Compound, Symmetry, Case, Functional, Remark, Formation enthalpy [eV]
monoclinic La₄GeAsS₂, "P2/m, monoclinic", "neutral Ge-on-As antisite (Ge(As)), 32-atom cell, from the pure elements", HSE06, doubtful: it includes the strain energy of another functional's geometry, 1.84
trigonal SrLaIr, "P3m1, trigonal", "neutral La-on-Ir antisite (La(Ir)), 27-atom cell, from the pure elements", PET-MAD-S 1.6 (machine-learned potential), -, 1.58
tetragonal Ba₂Pt₃AuGa₄, "P4̄m2, tetragonal", "neutral interstitial Au (Auᵢ), 30-atom cell, from the pure elements", MACE-MPA-0 (machine-learned potential), -, 1.05
monoclinic Sr₂HgPBi, "P2₁/m, monoclinic", "neutral P-on-Hg antisite (P(Hg)), 30-atom cell, from the pure elements", MACE-MPA-0 (machine-learned potential), -, 0.65